First-principles data

[r2SCAN] K3Fe2O8 in R-3m, #166: density = 2.98 g/cm³, energy above competing phases = 59 meV/atom, cohesive energy = 4.03 eV/atom, states at Fermi level = 0.57 per eV per atom
[PBE] Ru5IrSi4 in P4/mmm, #123, without spin polarization: density = 10.37 g/cm³, cohesive energy = 6.41 eV/atom, states at Fermi level = 0.63 per eV per atom
[r2SCAN] LiZrSe2 in P-3m1, #164: density = 5.26 g/cm³, cohesive energy = 4.63 eV/atom, states at Fermi level = 0.40 per eV per atom
[r2SCAN] ordered Ga0.5Al1.5O3 in R3, #146: density = 4.67 g/cm³, energy above competing phases = 10 meV/atom, cohesive energy = 6.06 eV/atom
[r2SCAN] Cs3ThO3I in P6_3/m, #176: density = 4.54 g/cm³, energy above competing phases = 133 meV/atom, cohesive energy = 4.57 eV/atom
[r2SCAN] U3Si2C2 in I4/mmm, #139: density = 11.15 g/cm³, energy above competing phases = -59 meV/atom, cohesive energy = 6.23 eV/atom, states at Fermi level = 1.11 per eV per atom
[r2SCAN+rVV10] KYBe4N4 in I4/mcm, #140: density = 3.12 g/cm³, energy above competing phases = 59 meV/atom, cohesive energy = 5.20 eV/atom
[PBE] μ-phase Ta7Ni6: density = 14.19 g/cm³, energy above competing phases = 7 meV/atom, cohesive energy = 6.85 eV/atom, states at Fermi level = 1.04 per eV per atom
[r2SCAN] KBiF6 in R-3, #148, without spin polarization: density = 3.96 g/cm³, cohesive energy = 3.42 eV/atom
[r2SCAN+U] BaPt(BO3)2 in R-3, #148, without spin polarization: density = 5.97 g/cm³
[r2SCAN] CsAuO2 in Cmcm: density = 6.09 g/cm³, energy above competing phases = -102 meV/atom, cohesive energy = 3.34 eV/atom
[PBE] Li2CuAs in P63/mmc: density = 4.19 g/cm³, energy above competing phases = -26 meV/atom, cohesive energy = 2.95 eV/atom, states at Fermi level = 0.08 per eV per atom